First-principles data

We ran PW91 on Pb substituting for Al (site 1 of 4) in GaAl7N8 [Cmmm] (1 in 14) (remark: doubtful: it includes the strain energy of another functional's geometry) and found that its substitution energy is 8.99 eV.